Within LAK on r2SCAN geometries, an O atom (bonded to 4 In at 2.15 to 2.27 Å) in amorphous multicomponent oxide with In, Ga and Zn cations in a mole ratio of 3:1:1 (melt-quench model no. 6, without defects) (remark: such values missed their lab check; a learned potential made the glass) is found to have a nuclear quadrupole coupling constant C_Q of ¹⁷O of -1.10 MHz.
An O atom (bonded to 2 Ga and 1 Zn at 1.84 to 1.97 Å) in amorphous In-Ga-Zn oxide (In:Ga:Zn = 1:4:1) (defect-free, quenched sample 8) was studied in r2SCAN with semicore states (remark: such values missed their lab check; a learned potential made the glass; the sign means little, as η is near 1), where its nuclear quadrupole coupling constant C_Q of ¹⁷O equals -4.80 MHz.
An O atom (bonded to 1 In and 2 Ga; 3.91 Å from the defect) at interstitial H (charge -1; as a hydroxyl; nearest metals Ga at 2.2 Å, Ga at 2.3 Å, In at 2.7 Å, Ga at 3.3 Å and Ga at 3.6 Å) in amorphous In-Ga oxide (In:Ga = 1:5) was studied in HSE06 on r2SCAN geometries (remark: such values missed their lab check; a learned potential made the glass; the structure isn't a minimum in HSE06; it may ionize in a larger cell; metals trap two of the electrons, and in HSE06 such forms are almost never as stable as charge +1), where its nuclear quadrupole coupling constant C_Q of ¹⁷O equals 5.39 MHz.
An O atom (of a hydroxyl; neighbours Ga at 1.89 Å (which has 4 O), Ga at 1.99 Å (5 O); H at 0.980 Å; 0.98 Å from the defect) at interstitial H (charge -1; as a hydroxyl; nearest metals Ga at 2.4 Å, Ga at 2.4 Å, In at 2.8 Å, Ga at 2.9 Å and Ga at 3.0 Å) in amorphous multicomponent oxide with In, Ga and Zn cations in a mole ratio of 1:2:1 was studied in LAK on r2SCAN geometries (remark: such values missed their lab check; a learned potential made the glass; it may ionize in a larger cell; metals trap two of the electrons, and in HSE06 such forms are almost never as stable as charge +1; includes a lasting rearrangement of the glass), where its nuclear quadrupole coupling constant C_Q of ¹⁷O equals 7.87 MHz and its EFG tensor asymmetry equals 0.49.
An O atom (bonded to 4 In; 3.28 Å from the defect) at an O vacancy holding one H (charge +1; as H on metal; the missing O was bonded to 3 In and 1 Ga; nearest metals In at 2.0 Å, In at 2.1 Å, Ga at 2.1 Å, In at 2.7 Å and Ga at 3.7 Å) in amorphous In-Ga oxide (In:Ga = 3:1) was studied in LAK on r2SCAN geometries (remark: such values missed their lab check; a learned potential made the glass), where its nuclear quadrupole coupling constant C_Q of ¹⁷O equals -3.14 MHz.
An O atom (bonded to 1 In and 2 Ga; 2.75 Å from the defect) at an O vacancy holding one H (charge -1; as H on metal; the missing O was bonded to 2 In and 2 Ga; nearest metals Ga at 1.7 Å, Ga at 1.9 Å, In at 2.9 Å, In at 3.4 Å and In at 3.4 Å) in amorphous multicomponent oxide with In, Ga and Zn cations in a mole ratio of 3:2:1 was studied in DFT (r2SCAN) (remark: such values missed their lab check; a learned potential made the glass; it may ionize in a larger cell; metals trap two of the electrons, and in HSE06 such forms are almost never as stable as charge +1; includes a lasting rearrangement of the glass), where its nuclear quadrupole coupling constant C_Q of ¹⁷O equals 4.43 MHz and its EFG tensor asymmetry equals 0.64.
Within LAK on r2SCAN geometries, an O atom (bonded to 3 Ga; 3.56 Å from the defect) at an O vacancy holding one H (charge +1; as H on metal; the missing O was bonded to 3 Ga; nearest metals Ga at 1.8 Å, Ga at 2.1 Å, Ga at 2.9 Å, Ga at 3.1 Å and Ga at 3.7 Å) in amorphous Ga-Zn oxide (Ga:Zn = 5:1) (remark: such values missed their lab check; a learned potential made the glass; includes a lasting rearrangement of the glass) is found to have a nuclear quadrupole coupling constant C_Q of ¹⁷O of 5.51 MHz.
An O atom (bonded to 1 In, 1 Ga and 1 Zn at 1.79 to 2.10 Å) in amorphous multicomponent oxide with In, Ga and Zn cations in a mole ratio of 5:1:3 (melt-quench model no. 5, without defects) was studied in r2SCAN with semicore states (remark: such values missed their lab check; a learned potential made the glass), where its nuclear quadrupole coupling constant C_Q of ¹⁷O equals 4.49 MHz.
An O atom (bonded to 2 In and 2 Zn; 3.80 Å from the defect) at interstitial H (charge -1; as a hydroxyl; nearest metals Zn at 2.4 Å, Zn at 2.4 Å, Zn at 2.7 Å, Zn at 2.7 Å and Zn at 3.0 Å) in amorphous In-Zn-O with In:Zn = 1:5 was studied in DFT (r2SCAN) (remark: such values missed their lab check; a learned potential made the glass; it may ionize in a larger cell; metals trap two of the electrons, and in HSE06 such forms are almost never as stable as charge +1; includes a lasting rearrangement of the glass), where its nuclear quadrupole coupling constant C_Q of ¹⁷O equals -2.43 MHz and its EFG tensor asymmetry equals 0.31.
Within r2SCAN with semicore states, an O atom (bonded to 1 In and 2 Zn at 1.83 to 2.08 Å) in amorphous multicomponent oxide with In, Ga and Zn cations in a mole ratio of 1:3:2 (melt-quench model no. 8, without defects) (remark: such values missed their lab check; a learned potential made the glass) is found to have a nuclear quadrupole coupling constant C_Q of ¹⁷O of 5.21 MHz.
Within HSE06 on r2SCAN geometries, an O atom (bonded to 1 In and 3 Zn; 3.67 Å from the defect) at an O vacancy holding one H (charge +1; as H on metal; the missing O was bonded to 1 In and 3 Zn; nearest metals Zn at 1.9 Å, Zn at 1.9 Å, In at 2.4 Å, Zn at 2.8 Å and In at 3.0 Å) in amorphous In-Zn-O with In:Zn = 1:2 (remark: such values missed their lab check; a learned potential made the glass; includes a lasting rearrangement of the glass) is found to have a nuclear quadrupole coupling constant C_Q of ¹⁷O of 2.28 MHz.
Within r2SCAN with semicore states, an O atom (bonded to 1 In and 2 Ga at 1.86 to 2.08 Å) in amorphous In-Ga-O with In:Ga = 1:1 (melt-quench model no. 8, without defects) (remark: such values missed their lab check; a learned potential made the glass) is found to have a nuclear quadrupole coupling constant C_Q of ¹⁷O of 4.64 MHz.
Within r2SCAN with semicore states, an O atom (bonded to 3 In at 2.04 to 2.11 Å) in amorphous In-Zn-O with In:Zn = 2:1 (melt-quench model no. 8, without defects) (remark: such values missed their lab check; a learned potential made the glass) is found to have a nuclear quadrupole coupling constant C_Q of ¹⁷O of 4.49 MHz.
An O atom (bonded to 1 Ga and 3 Zn; 2.97 Å from the defect) at an O vacancy (charge +2; the missing O was bonded to 2 In and 1 Ga; nearest metals Ga at 1.8 Å, In at 2.4 Å, In at 2.6 Å, Zn at 3.2 Å and In at 3.5 Å) in amorphous multicomponent oxide with In, Ga and Zn cations in a mole ratio of 5:1:6 was studied in LAK on r2SCAN geometries (remark: such values missed their lab check; a learned potential made the glass; the sign means little, as η is near 1), where its nuclear quadrupole coupling constant C_Q of ¹⁷O equals -2.65 MHz.
Within DFT (r2SCAN), an O atom (bonded to 4 Zn; 3.09 Å from the defect) at an O vacancy holding one H (charge -1; as H on metal; the missing O was bonded to 1 Ga and 2 Zn; nearest metals Zn at 1.4 Å, Ga at 1.6 Å, Zn at 2.3 Å, Zn at 3.2 Å and Zn at 3.3 Å) in amorphous Ga-Zn-O with Ga:Zn = 1:2 (remark: such values missed their lab check; a learned potential made the glass; metals trap two of the electrons, and in HSE06 such forms are almost never as stable as charge +1) is found to have a nuclear quadrupole coupling constant C_Q of ¹⁷O of 2.91 MHz and an EFG tensor asymmetry of 0.81.
An O atom (bonded to 1 In and 2 Ga; 2.75 Å from the defect) at an O vacancy (charge 0; the missing O was bonded to 1 In and 2 Ga; nearest metals Ga at 1.5 Å, In at 1.5 Å, Ga at 2.5 Å, Ga at 3.3 Å and In at 3.4 Å) in amorphous In-Ga-O with In:Ga = 1:2 was studied in DFT (r2SCAN) (remark: such values missed their lab check; a learned potential made the glass), where its nuclear quadrupole coupling constant C_Q of ¹⁷O equals 5.01 MHz and its EFG tensor asymmetry equals 0.70.